According to PBEsol0, MgZn3Se2Te2 (P3m1) (-3.6% biaxial strain in the (0001) plane, other dimensions held) has a calculated smallest valence-to-conduction band gap at the same k-point of 2.284 eV.
According to DFT-r2SCAN, Pt₃Sn₂Pb (R32, No. 155) has a DOS within ~0.4 eV of E_F of 0.383 states/eV per atom, a highest Gamma-point phonon wavenumber of the calculated cell of 181.1 1/cm and a mixing enthalpy with respect to P63/mmc PtSn and P63/mmc PtPb of 5.518 meV per atom.